Computed values

According to PBEsol on HSE06 geometries, Co(Ti) in anatase (TiO₂) (charge -1, spin 2, about Cs symmetry, nucleus: O with 2 Ti at 1.92 to 1.93 Å and 1 Co at 1.96 Å, 1.96 Å from the atom with the most spin) has an isotropic ¹⁷O hyperfine coupling a of -13.5 MHz, an axial ¹⁷O hyperfine coupling b (A∥ = a + 2b) of -3.37 MHz, a quadrupole coupling eQVzz/h of ¹⁷O of 0.58 MHz and a net spin on the atom (in its Voronoi cell) of 0.210 electrons.
At the r²SCAN+rVV10 level, a loss peak (mostly the O-H stretch of hydrogen-bonded OH bonded to Si) in the infrared difference spectrum (after less before, reacting groups only, field normal to the surface, 20 cm-1 line width) of the step O-HfCl3* + MeOH → O-HfCl2(OMe)* + HCl (earlier: HfCl4 binds at O-H and loses Cl as HCl) on α-cristobalite SiO2(101) with 4.9 single silanols per nm² (1.6 nm² cell) (remark: such values missed their lab check in r2SCAN+rVV10; the product may have lower forms) shows a harmonic wavenumber of 3634 cm-1.
At the LAK on r²SCAN geometries level, GaAlAs₂ (P-4m2) doped with oxygen to 6.8×10²⁰ cm⁻³ (3.12% of the arsenic sites) (ordered alloy, periodic neutral dopants, undoped r2SCAN lattice, site symmetry m, no SOC) (remark: not checked against measurements; another form is close in energy, and other methods may prefer it) shows a magnetic moment per dopant of 1 μB, a magnetic moment on O of 0.06 μB and a magnetic moment on O's neighbors of 0.26 μB.
At the PBEsol ΔSCF on r²SCAN+rVV10 geometries level, a surface O atom (bonded to 4 La; 0.7 Å below the adsorbate-free surface's top heavy atom) beside reacted SiHMe3 (split into C3H9Si (on O) and H (on La)) on bare hexagonal La2O3(0001) (coverage 0.83 per nm²) (remark: its lab check passed, but had no case like this; other products may be lower; a little less sure, as it converged slowly) shows a core-level O 1s binding energy (from the vacuum level of the adsorbate-free surface, calibrated to one measured line) of 533.40 eV.
According to HSE, C(B)-C(B) in c-BN (charge -1, spin 1/2, about C1 symmetry, nucleus: B with 4 N at 1.55 to 1.61 Å, 2.65 Å from the atom with the most spin) (remark: this charge is never the stable one; the sign means little, as η is near 1) has a quadrupole coupling eQVzz/h of ¹¹B of 0.48 MHz and a field-gradient asymmetry η of 0.92.
According to HSE, N(O)-N(O) in cubic Y₂O₃ (charge -1, spin 1/2, about C2 symmetry, nucleus: Y with 5 O at 2.25 to 2.35 Å and 1 N at 2.35 Å, 2.35 Å from the atom with the most spin, mean of 2 alike) (remark: this charge is never the stable one) has a net spin on the atom (in its Voronoi cell) of 0.027 electrons, a net s spin on the atom (in its PAW sphere) of 0.005 electrons, a net p spin on the atom (in its PAW sphere) of 0.026 electrons, a net d spin on the atom (in its PAW sphere) of 0.025 electrons and a net f spin on the atom (in its PAW sphere) of 0.006 electrons.
According to HSE, Sn(Ga)-Zn(Ga) in InGaZnO₄ in No. 10 (ordered cations, spin moment of 1 μB in the +1 charge state and 0 μB in the 0 charge state) (remark: from an extrapolated curve; such values missed their lab check) has a relaxation energy (charge +1, from the geometry of charge 0) of 0.61 eV and a Huang Rhys factor (charge +1, from the geometry of charge 0) of 19.
At the DD-r²SCAN level, a vacancy of Te next to a vacancy of Te in ZnTe in F-43m (in its lowest form at each charge) (remark: the pair may not be bound; not checked against measurements) shows a lowest principal value of the elastic dipole (positive if it expands the crystal) (charge +4, Fermi level at the valence band top) of 21.2 eV, a middle principal value of the elastic dipole (positive if it expands the crystal) (charge +4, Fermi level at the valence band top) of 22.2 eV and a highest principal value of the elastic dipole (positive if it expands the crystal) (charge +4, Fermi level at the valence band top) of 22.6 eV.
According to r²SCAN+rVV10, the band of the Al-Cl stretch of Cl bonded to Al and Mo (2 modes per cell) at the reacting site after the step MoCl5 → MoCl4* + Cl* on pristine Al(111) (A_cell = 1.1 nm²) (remark: not checked against measurements; the product may have lower forms) has an infrared intensity (per cell, field normal to the surface) of 9.4 km/mol.
According to ωB97M-V/C-PCM//B3LYP-D4, the aqueous cleavage of the Si-N bond of Si(OSi(OH)3)(OH)2-NHSiH3 (a cluster model of nitride with silica on it) by HF2⁻ with NH4⁺ (1 M pre-complexed etchant, +3 explicit H2O, associative route) (remark: this method missed its lab check) has a Gibbs energy of the reactant complex relative to the separated reactants (25 °C) of 8.1 kJ/mol, a Gibbs energy of the first transition state relative to the separated reactants (Si-F forms, 25 °C) of 47.9 kJ/mol, a Gibbs energy of the intermediate relative to the separated reactants (adduct, 25 °C) of -2.9 kJ/mol, a Gibbs energy of the second transition state relative to the separated reactants (Si-N breaks, 25 °C) of -3.9 kJ/mol and a Gibbs energy of the product complex relative to the separated reactants (25 °C) of -38.0 kJ/mol.
According to r²SCAN on HSE06 geometries, In(Si)-Pt(Si) in Si (charge 0, spin 1/2, about Cs symmetry, nucleus: Si with 1 Pt at 2.32 Å and 3 Si at 2.34 to 2.39 Å, 4.02 Å from the atom with the most spin, mean of 2 alike) has a net spin on the atom (in its Voronoi cell) of 0.064 electrons.
According to ωB97M-V/C-PCM//B3LYP-D4, the aqueous oxidation of the Si-H bond in SiF₃-H by H₂O₂ with NH₃ (3 additional explicit water molecules, 1 M preassociated etchant, stepwise oxidation) (remark: this method missed its lab check; no saddle was found, so a constrained structure stands in for it) has a Gibbs energy of the first transition state relative to the separated reactants (Si-O forms and H transfer, 25 °C) of 35.2 kJ/mol.
According to LAK ΔSCF on r²SCAN geometries, an O atom (neighbours Zn at 1.92 Å (which has 4 O), Ga at 1.94 Å (5 O), Zn at 1.96 Å (4 O), Zn at 2.09 Å (4 O)) in amorphous In-Ga-Zn oxide (In:Ga:Zn = 1:3:6) (defect-free, quenched sample 7) (remark: not checked against measurements; a learned potential made the glass) has a core-level O 1s binding-energy shift (relative to its element's mean in the defect-free film) of -0.58 eV.
According to r²SCAN, an H interstitial near the Al₂O₃/Al₀.₂₅Ga₀.₇₅N(0001) interface (0.9 Å into the Al0.25Ga0.75N from interface 2, the N face, (000-1), of Al0.25Ga0.75N against Al2O3, bonded to 1 N at charge +1, bonded to 2 Al at charge -1, Fermi level at the VBM of Al0.25Ga0.75N, against H2 molecules) (remark: one site in one model; the H stays a proton, with its electrons on the stack's own atoms; not checked against measurements) has a formation energy (charge 0) of 2.44 eV.
According to r²SCAN, a Zn atom (bonded to 4 O; 2.16 Å from the defect) at an O vacancy (charge +2; the missing O was bonded to 1 In and 3 Zn; nearest metals Zn at 2.2 Å, In at 2.2 Å, Zn at 2.3 Å, Zn at 2.3 Å and In at 2.8 Å) in amorphous oxide with a metal composition of In:Ga:Zn = 5:1:3 (remark: such values missed their lab check; a learned potential made the glass) has a quadrupole coupling C_Q of ⁶⁷Zn of 38.1 MHz and a field-gradient asymmetry η of 0.55.
At the DFT-LDA level, lithium and silicon co-doped AlN, rocksalt phase, at 4.17% and 8.33% of the cation sites, respectively (no applied stress, one SQS realization with cell contents Al₄₂Si₄Li₂N₄₈) (remark: not checked against measurements) shows a lattice constant a of 4.003 Å.
According to PBEsol ΔSCF on r²SCAN+rVV10 geometries, a C atom (in C5H7O2; bonded to H and 2 C) of reacted acetylacetone (enol) (split into C5H7O2 (on Zr) and H (on O)) on surface-hydroxylated m-ZrO₂(001) (7.5 OH_br/nm²) (areal coverage of 0.93 per square nanometer) (remark: not checked against measurements; other products may be lower) has a core-level C 1s binding-energy shift (relative to C bonded to H and 2 C in gaseous Hacac) of -1.22 eV.
At the transition-state theory on rev-vdW-DF2 with r²SCAN+rVV10's prefactor level, a single Au adatom on bare InAs(110) (remark: the same calculation in r2SCAN+rVV10 missed its lab check on barriers; the adatom is metastable, as it's lower once it enters or rearranges the surface; only a scale, as the barrier is under 3 kT) shows a rate per path of hopping in the easiest direction (25 °C) of 1.2e+11 s⁻¹, a rate per path of hopping in the easiest direction (100 °C) of 1.9e+11 s⁻¹, a rate per path of hopping in the easiest direction (250 °C) of 3.2e+11 s⁻¹ and a rate per path of hopping in the easiest direction (400 °C) of 4.3e+11 s⁻¹.
At the RPBE on r²SCAN geometries level, Ge(Zr) in ZrB₂ in No. 191 (remark: not checked against measurements; may not be converged with the cell's size) shows a solution energy (against bulk Ge and bulk Zr) of 5.99 eV.
At the r²SCAN on HSE06 geometries level, Al(Ge)-S(Ge) in Ge (at the measured lattice, charge 0, spin 1/2, about C3v symmetry, nucleus: Ge with 4 Ge at 2.45 Å, 3.92 Å from the atom with the most spin, mean of 6 alike) (remark: the cell is far too small for this state; sensitive to the k-mesh; rough, as it's sensitive to the k-mesh; the isotropic part lacks core polarization) shows an isotropic ⁷³Ge hyperfine coupling a of -19.1 MHz and an axial ⁷³Ge hyperfine coupling b (A∥ = a + 2b) of -0.56 MHz.
According to r²SCAN+rVV10, MoO₂Cl₂(ads) on clean Cu(110) (adsorbed without dissociation, 0.93/nm²) (remark: partly dissociated, with a bond stretched by over 18%; at best metastable, as a reacted form is lower in r2SCAN+rVV10) has a net Bader charge on the adsorbate of -1.19 e and a work function change on adsorption of 0.53 eV.
According to r²SCAN+rVV10, the reaction Si-H + NH3 → Si-NH2 + H2 of one molecule with one Si-H bond in Si₅₂N₅₆H₁₆ model of Si-rich a-SiN:H with 13% hydrogen content (at one 1.48 Å bond picked as typical, with the attacked Si bonded to H at 1.48, N at 1.75, N at 1.77 and Si at 2.41 Å, and the leaving H to 1 Si) (remark: barely checked against measurements; the glass is a bond-switching model; other bonds change too; probably about 0.2 eV too low, to judge by coupled cluster on molecules; includes the molecule's move from another atom, where it may react more easily) has an activation barrier (from the molecule's lowest state beside the bond) of 2.07 eV.
According to RPBE-D3//r²SCAN+rVV10, SiH₂Cl₂/F-covered AlN(0001), 3 F per 4 top Al (adsorbed without dissociation, 1.00/nm²) (remark: not checked against measurements; the slab has an unscreened polarization field; at best metastable, as a reacted form is lower in r2SCAN+rVV10; a bond of the surface opens) has an adsorption energy (negative if bound) of -1.31 eV.
At the HSE06 on r²SCAN geometries level, Ge_Ti-doped cubic SrTiO₃ (Pm-3m) at 12.5% Ti-site occupancy (2.1×10^21 cm^-3) (non-SOC calculation, ordered array of neutral impurities, host at its undoped r2SCAN lattice constants) (remark: this method missed its lab check) shows a calculated change in the band gap on doping (between the host-like band edges) of 0.045 eV.